Computed values

1. monoclinic HfO2 [No. 14], (Mg_Hf–La_Hf) defect complex: r2SCAN meta-GGA metastable (2-/3-) CTL above the VBM 1.19 eV